Calculated properties

bare zinc-blende ZnS(110), surface Zn atom (bonded to 3 S, and to S of the adsorbate; 0.2 Å below the adsorbate-free surface's top heavy atom) beside intact adsorbed EtSH, θ = 0.82 nm⁻²
functional: PBEsol ΔSCF on r2SCAN+rVV10 geometries
remark: its lab check passed, but had no case like this; its calibration, in a metal, may not carry over
core-level Zn 2p3/2 binding energy (from the vacuum level of the adsorbate-free surface, calibrated to one measured line): 1027.10 eV

OH-terminated MgO(111) with a bridging OH density of 13.1 nm⁻², Zn atom (bonded to 2 C, and to O of the surface) of intact adsorbed ZnEt2, θ = 1.09 nm⁻²
functional: PBEsol ΔSCF on r2SCAN+rVV10 geometries
remark: its lab check passed, but had no case like this; its calibration, in a metal, may not carry over
core-level Zn 2p3/2 binding energy (from the vacuum level of the adsorbate-free surface, calibrated to one measured line): 1024.65 eV

hydroxyl-covered wurtzite-type ZnO(0001) bearing 5.6 bridge-bonded OH groups per square nanometer, surface Zn atom (bonded to 3 O, and to Cl of the adsorbate; 1.3 Å below the adsorbate-free surface's top heavy atom) beside the adsorbed product of the step O-SnCl3* + H2O → O-SnCl2(OH)* + HCl (earlier: SnCl4 binds at O-H and loses Cl as HCl), θ = 0.92 nm⁻²
functional: PBEsol ΔSCF on r2SCAN+rVV10 geometries
remark: its lab check passed, but had no case like this; the slab has an unscreened polarization field; the slab's own field lowers the top's lines by roughly 0.2 eV against the substrate's; its calibration, in a metal, may not carry over; the product may have lower forms
core-level Zn 2p3/2 binding energy (from the vacuum level of the adsorbate-free surface, calibrated to one measured line): 1024.20 eV